Calculated properties

compound & space group & case & functional & remark & result \\
\hline
tetragonal Ga$_4$Co$_3$Fe & P4/mmm, tetragonal & aluminum atom occupying a gallium lattice site (Al$_{Ga}$) (next to 4 Co and 4 Fe), 25% Al & r²SCAN & doubtful: the cells may be in different spin or electronic states, so their differences needn't come from the stated change & density of states within about 0.4 eV of the Fermi level 0.469 states/eV per atom; spin polarisation near the Fermi level -32.05 %; net spin moment of the cell 1.116 μB; largest spin moment on one atom 2.002 μB \\
orthorhombic CuY$_2$O$_4$ (110) surface & Cmce, orthorhombic & 7.4 Å film & r²SCAN & - & work function 4.40 eV \\
Fe2CoNi & Cm & neutral Fe-on-Ni antisite, 36-atom cell & GGA-PBEsol & doubtful: two programs disagree under PBEsol & net spin moment of the cell 63.36 μB \\
Pd8Au & I4/mmm & (100) surface, 8.3 Å film & r²SCAN & - & work function 4.65 eV \\
HfTi2Sb & Cmcm & - & GGA-PBEsol & - & elastic Debye temperature 283.6 K \\
tetragonal Fe$_5$Si$_3$ & I4/mcm, tetragonal & arsenic atom occupying a silicon lattice site (As$_{Si}$) (next to 8 Fe and 2 Si), 1 in 12 & GGA-PBEsol & - & density of states within about 0.4 eV of the Fermi level 0.884 states/eV per atom; spin polarisation near the Fermi level -36.38 %; net spin moment of the cell 29.84 μB; largest spin moment on one atom 1.867 μB \\
hexagonal Sn$_2$RuZr$_6$ & P-62m, hexagonal & neutral hydrogen at an interstitial site (H$_{i}$), 27-atom cell & optB88-vdW & - & density of states within about 0.4 eV of the Fermi level 0.972 states/eV per atom \\
tetragonal NiNa$_2$H$_4$ & I4/mmm, tetragonal & - & LDA & - & density of states within about 0.4 eV of the Fermi level 0.156 states/eV per atom \\